Simulation summary

According to LDA on r²SCAN+rVV10 geometries, a freestanding ZrO2 membrane with (-111) faces and 6 cation layers, derived from the monoclinic P21/c polymorph (with 2 H2O taken up on each face, doped with 1 Ge for Zr per 44 Å² cell, dopants in the outermost cation layer) (remark: the same calculation in r2SCAN+rVV10 missed its lab check) has a segregation energy from the film's middle (negative if favorable) of -0.642 eV per Ge.
According to r²SCAN, a free-standing 1.89 nm thick (110) film of HfSi2 (Cmcm) (32 atomic layers, both faces Si-terminated and cut 0.38 Å above the next Si layer, 300 K, current along [001], by projection on atomic spheres) has a share of the ballistic conductance (layer 13 from the top, Si) of 1.0 %, a share of the ballistic conductance (layer 14 from the top, Si) of 1.1 %, a share of the ballistic conductance (layer 15 from the top, Si) of 1.0 % and a share of the ballistic conductance (layer 16 from the top, Hf) of 4.9 %.
According to optB86b-vdW on r²SCAN geometries, vacancy-assisted K migration in TaC (Fm-3m) (Ta-site substitutional–vacancy pair, vacancy also on the Ta site) (remark: the same calculation in r2SCAN missed its lab check) has an activation energy of diffusion at a fixed vacancy concentration of 5.48 eV.
At the harmonic transition-state theory on rev-vdW-DF2 level, the reaction Ru(C2H5)Cp(CO)2* → Ru(C2H4)Cp(CO)2* + H* on Ru(10-15) precovered with 11.8 H per nm² (surface cell area 1.69 nm²) (remark: this method missed its lab check on clean surfaces' barriers; the barrier may be too high, as the path starts above the reactants' lowest state; may be too fast, as any rise to the separated fragments isn't counted) shows a log10 of the forward rate constant in s⁻¹ (200 °C) of -0.4, a log10 of the forward rate constant in s⁻¹ (300 °C) of 1.8, a log10 of the forward rate constant in s⁻¹ (400 °C) of 3.4 and a log10 of the reaction probability per collision from the gas (300 °C, if the layer doesn't block it) of -0.1.
At the r²SCAN level, substitutional Cl on the O site in amorphous Ga-Zn-O (Ga:Zn = 2:1) (mean across sites, EF at CBM, reservoirs ½Cl2 and ½O2) (remark: a learned potential made the glass; not checked against measurements) shows a formation energy (charge +1) of 2.17 eV.
According to HSE06 on r²SCAN geometries, a Ga atom (bonded to 4 O; 3.67 Å from the defect) at interstitial H (charge -1; as a hydroxyl; nearest metals Ga at 2.4 Å, Ga at 2.7 Å, In at 2.7 Å, Ga at 2.8 Å and In at 3.2 Å) in amorphous oxide of In and Ga in the atomic ratio 1:5 (remark: such values missed their lab check; a learned potential made the glass; it may ionize in a larger cell; metals trap two of the electrons, and in HSE06 such forms are almost never as stable as charge +1) has a quadrupole coupling C_Q of ⁷¹Ga of 33.4 MHz.
At the GGA-PBEsol level, the band of the torsion of CH3 bonded to N (mixed with the motion of the slab's own bonds; 5 modes per cell) at the reacting site after the step Hf(NMe2)4 → Hf(NMe2)3* + NMe2* on bare AlN(10-10) (cell area 0.9 nm²) (remark: not checked against measurements; the product may have lower forms; less sure, as it couples to atoms that were held) shows an infrared intensity (per cell, field normal to the surface) of 2.2 km/mol.
According to r²SCAN+rVV10, the reaction O-H* + GeF4 → O-GeF3* + HF (first ligand exchange) on hydroxylated α-phase Al2O3(0001) at 15.3 bridging OH per nm² (1.37 nm² supercell) (remark: this method missed its lab check on barriers) has an activation barrier (from an intermediate) of 0.54 eV, a transition-state energy (relative to the separated reactants) of -1.14 eV and a reverse barrier (from an intermediate) of 0.36 eV.
According to HSE, Hg(Hf) in monoclinic HfO2 (P2_1/c) (charge -3, spin 1/2, about C1 symmetry, nucleus: O with 2 Hf at 1.93 to 2.02 Å and 1 Hg at 2.31 Å, 2.31 Å from the atom with the most spin) (remark: this charge is never the stable one) has an isotropic ¹⁷O hyperfine coupling a of -77.5 MHz, an axial ¹⁷O hyperfine coupling b (A∥ = a + 2b) of -6.26 MHz, a quadrupole coupling eQVzz/h of ¹⁷O of -0.75 MHz, a field-gradient asymmetry η of 0.87, a net spin on the atom (in its Voronoi cell) of 0.056 electrons and a net s spin on the atom (in its PAW sphere) of 0.009 electrons.
According to GGA-PBEsol, monoclinic (P21/c) Hf0.75Zr0.25O2 with Si on 3.12% of the cation sites (stress-free, one quasi-random Hf23Zr8SiO64 cell) (remark: not checked against measurements) has a mean optical permittivity of 5.00.
At the r²SCAN level, Se(i) in zinc-blende ZnSe (charge 0, atom: Zn with 4 Se at 2.42 to 2.49 Å, 2.5 Å from the defect) shows a Bader charge of Zn (ground state) of 0.82 e and a change in the Bader charge of Zn (from the perfect crystal) of 0.02 e.
According to rev-vdW-DF2, the reaction Al(N(CH3)2)3* → Al(N(CH3)2)2* + N(CH3)2* on Al/Sc-terminated Al3Sc(111) precovered with 3.4 N(CH3)2 per nm² (surface cell area 2.03 nm²) (remark: this method missed its lab check on clean surfaces' barriers; the layer rearranges into a higher form than its reference, and a lower one may exist) has an activation barrier from the adsorbed reactant of 0.55 eV.
According to harmonic transition-state theory on rev-vdW-DF2, the migration of the cyclo[C(CHCH3)CHCHCHCH] ligand from Ir(cyclo[C(CHCH3)CHCHCHCH])(cod)* onto the Ir(111) surface, leaving Ir(cod)* (cod: 1,5-cyclooctadiene) (remark: this method missed its lab check on barriers; an adsorbate's ring lies on the surface, and has nearly left its metal) has a log10 of the forward rate constant in s⁻¹ (200 °C) of 9.9, a log10 of the forward rate constant in s⁻¹ (300 °C) of 10.6 and a log10 of the forward rate constant in s⁻¹ (400 °C) of 11.0.
According to HSE06 at r²SCAN's lattice, the Al(In)–N(O) complex in cubic In2O3 (charge +2, C1 symmetry, local vibrational mode: the highest of 3 found about its light atoms, mainly a stretch of O-N) (remark: its lab check passed, but had no case like this) has a harmonic wavenumber of 1118 cm-1.
According to ωB97M-V//r²SCAN+rVV10, the reaction Hf* + 4 F* + H(Me2amd)(g) → Hf vacancy + HfF3(Me2amd)(g) + HF(g) (Me2amd = N,N'-dimethylacetamidinate) at a top Hf atom (originally bonded to 6 F; already out on the surface, 6.3 Å from its lattice site) on fluorinated m-HfO2(-111) with 18.3 F/nm² (reconstructed surface, 1.31 nm² cell) (remark: r2SCAN+rVV10 missed its lab check on which materials etch; the surface has many rebuilt forms, and lower ones may exist; the surface is metastable, as it has a lower form) has an overall reaction energy per atom removed of 2.74 eV.
At the LAK on r²SCAN geometries level, an O atom (bonded to 3 In and 1 Ga at 1.91 to 2.27 Å) in amorphous In-Ga oxide (In:Ga = 2:1) (defect-free, quenched sample 5) (remark: such values missed their lab check; a learned potential made the glass) shows a quadrupole coupling C_Q of ¹⁷O of -1.68 MHz.
According to r²SCAN, a Zn atom (bonded to 4 O; 3.76 Å from the defect) at interstitial H (charge -1; as H on metal; nearest metals Zn at 1.6 Å, Zn at 2.0 Å, Zn at 3.2 Å, Ga at 3.2 Å and Zn at 3.5 Å) in amorphous oxide of Ga and Zn in the atomic ratio 1:1 (remark: such values missed their lab check; a learned potential made the glass; usually not the lowest form at this charge) has a quadrupole coupling C_Q of ⁶⁷Zn of 20.6 MHz and a field-gradient asymmetry η of 0.24.
At the r²SCAN level, the recoil ejection of O from the surface of initially bare Al(100), then modified (added O: 3.1 per nm²) (kick along the outward normal to the O atom, which has 3 O-Al bonds to the surface and is outermost, 1.27 nm² cell at 0 K) shows a mean length of its O-Al bonds to the surface (before the kick) of 1.85 Å, a Bader charge of the kicked O (before the kick) of -1.75 e and a mean Bader charge of the Al bonded to it (before the kick) of 1.11 e.
According to HSE06 on r²SCAN geometries, a Zn atom (bonded to 3 O; to 4 O without the defect; 1.72 Å from the defect) at an O vacancy holding one H (charge -1; as H on metal; the missing O was bonded to 1 In, 1 Ga and 1 Zn; nearest metals Zn at 1.7 Å, In at 1.9 Å, Ga at 2.3 Å, Ga at 2.6 Å and Ga at 3.1 Å) in a-InGaZnO4 (remark: such values missed their lab check; a learned potential made the glass; it may ionize in a larger cell; metals trap two of the electrons, and in HSE06 such forms are almost never as stable as charge +1) has a quadrupole coupling C_Q of ⁶⁷Zn of 11.2 MHz.
At the LAK on r²SCAN geometries level, an O atom (bonded to 2 In and 2 Zn; 3.60 Å from the defect) at an O vacancy (charge +2; the missing O was bonded to 3 In and 1 Zn; nearest metals Zn at 2.1 Å, In at 2.2 Å, In at 2.4 Å, In at 2.6 Å and In at 3.5 Å) in amorphous In-Ga-Zn-O (In:Ga:Zn = 2:1:3) (remark: such values missed their lab check; a learned potential made the glass; includes a lasting rearrangement of the glass; the sign means little, as η is near 1) shows a quadrupole coupling C_Q of ¹⁷O of -2.49 MHz.
According to HSE06 on r²SCAN geometries, a Zn atom (bonded to 4 O; to 5 O without the defect; 2.68 Å from the defect) at an O vacancy holding one H (charge +1; as H on metal; the missing O was bonded to 3 In and 2 Zn; nearest metals Zn at 1.9 Å, In at 2.1 Å, In at 2.5 Å, In at 2.7 Å and Zn at 2.7 Å) in amorphous oxide of In and Zn in the atomic ratio 1:2 (remark: such values missed their lab check; a learned potential made the glass) has a quadrupole coupling C_Q of ⁶⁷Zn of 10.1 MHz.
At the DLPNO-CCSD(T)/CBS//B3LYP-D4 plus ωB97M-V/SMD solvation level, the aqueous cleavage of the Ge-Si bond of Ge(SiH3)(OH)2-SiH3 (a cluster model of SiGe) by HF (no further explicit waters, etchant at 1 mol/L, direct path with no adduct) (remark: this method missed its lab check) shows a Gibbs energy of the reactant complex relative to the separated reactants (25 °C) of 1.9 kJ/mol, a Gibbs energy of the transition state relative to the separated reactants (Ge-F forms, Ge-Si breaks and H transfer, 25 °C) of 191.4 kJ/mol and a Gibbs energy of the product complex relative to the separated reactants (25 °C) of -39.1 kJ/mol.
According to HSE06+D3(BJ)//r²SCAN+rVV10, an adsorbed In6 cluster on an α-cristobalite SiO2(101) slab with areal densities of 2.4 nm⁻² for OSi(CH3)3 and 2.4 nm⁻² for OH (non-reacted adsorption configuration) (remark: the same calculation in r2SCAN+rVV10 missed its lab check; may include a change of the surface itself) has an energy of the heaped or upright form less the flat-lying form of -0.65 eV.
According to optB88-vdW//rev-vdW-DF2, the reaction Ni(acac)2* → Ni(acac)* + acac* on Al/Ni-terminated NiAl(110) precovered with 1.8 CH3CH(CH2)CH3 per nm² (1.64 nm² cell, acac: acetylacetonate) (remark: the same calculation in rev-vdW-DF2 missed its lab check on clean surfaces' barriers; the barrier may be far too high, as the top wasn't joined to the reactant; no saddle, as the path falls straight to the products) has an energy of the proposed path's top above the adsorbed reactant of 0.46 eV and an energy of the proposed path's top relative to the gas-phase reactant of -1.93 eV.
At the rev-vdW-DF2//r²SCAN+rVV10 level, the reaction Ti(NMe2)4 → Ti(NMe2)3* + NMe2* (dissociative adsorption) on monoclinic ZrO2(-111), bare (1.33 nm² supercell) (remark: not checked against measurements) shows an adsorption energy before reaction (negative if bound) of -2.51 eV, a reaction energy (from the separated reactants to the product) of -1.86 eV and a reaction energy (from the separated reactants to the product, at the best site found) of -3.12 eV.
According to r²SCAN, an O vacancy with 2 N in place of 2 O beside it near the interface of orthorhombic Hf0.5Zr0.5O2(100) on amorphous SiO2 (depth into orthorhombic Hf0.5Zr0.5O2 from interface 1: 0.7 Å) (remark: one site in one model; involves a charge at which two N have bonded as N2 or its anion; the defect moves or rebonds away from this site; includes a wider rearrangement of the stack; the same calculation in HSE06 missed its lab check) has a transition level above valence band of orthorhombic Hf0.5Zr0.5O2 (+4/+3) of 1.62 eV and a transition level above valence band of orthorhombic Hf0.5Zr0.5O2 (+3/0) of 2.49 eV.
According to r²SCAN+rVV10, rs-ZnO with 25 cation% Li and 25 cation% Ga (no applied stress, one SQS realization with cell contents Zn24Li12Ga12O48) has an effective coordination number of O of 5.6 and a mean bond length of O of 2.078 Å.
At the B3LYP-D4/C-PCM level, the third transition state in the aqueous oxidation of the Si-H bond of SiH(NH2)2-H (a cluster model of hydrogen-rich nitride or polysilazane) by H2O2 (3 further explicit waters, etchant at 1 mol/L, multistep oxidation; at this point: Si-O forms and H transfer) shows a Si-H distance (bond to the leaving group) of 1.503 Å, a magnitude of the imaginary frequency of 78 cm-1, a Si-O distance (forming bond) of 2.749 Å and an angle between the forming bond and the bond to the leaving group of 76 degrees.
According to HISS, Pb on Ga's site in β-Ga2O3 (C2/m) (on the Ga site with 6 O neighbours at a mean 2.00 Å, net spin 1 μB at charge 0 and 0 μB at charge -1) (remark: one charge is never the lowest (negative U); such values missed their lab check) has a relaxation energy (charge 0, from the geometry of charge -1) of 1.22 eV, a Huang Rhys factor (charge 0, from the geometry of charge -1) of 27, an effective phonon energy (charge 0, along the 0/-1 configuration coordinate) of 40 meV, a relaxation energy (charge -1, from the geometry of charge 0) of 1.23 eV, a Huang Rhys factor (charge -1, from the geometry of charge 0) of 28 and an effective phonon energy (charge -1, along the 0/-1 configuration coordinate) of 38 meV.
At the GGA-PBEsol level, O at a vacancy of Pt near Pt on Si's site in PtSi (Pnma) (remark: the crystal distorts easily, so it may depend on the cell; may depend on the cell's size) shows a relaxation volume (192-site supercell) of -0.6 Å³, a distance from the defect atom to the nearest Si atom of 1.73 Å and a Bader charge of the O defect atom of -1.72 e.
At the r²SCAN+rVV10 level, the reaction Si-O + CH3OH → Si-OCH3 + H-O of one molecule with one Si-O bond in P-doped silica glass (PSG, atomic P/Si = 1/8, Si32P4O74 supercell) (single reaction site chosen for low ETS and low E_product, 1.63 Å bond, first shell of attacked Si: 4 O, of leaving O: 2 Si, θ(Si–O–Si) = 126°) (remark: the glass is a bond-switching model) shows a zero-point correction to the energy of the molecule beside the bond before it reacts (relative to the free gas and the empty glass) of 0.05 eV, a zero-point correction to the transition-state energy (relative to the free gas and the empty glass) of -0.03 eV and a zero-point correction to the reaction energy (from the free gas and the empty glass) of 0.08 eV.
At the r²SCAN+rVV10//rev-vdW-DF2 level, HCl on Cl-precovered (3.1 Cl/nm²) Ru/Si-terminated CsCl-type RuSi(110) (surface cell area 0.97 nm²) (remark: the same calculation in rev-vdW-DF2 missed its lab check on clean surfaces; an adsorbed state may be short-lived) shows an adsorption energy (negative if bound) of -0.29 eV and a change in adsorption energy from the clean surface (positive if weaker) of 0.04 eV.